Calculated properties

Q: What does r²SCAN give for LaAgOSe in #129?
A: The ΔEf is -2.22 eV atom⁻¹.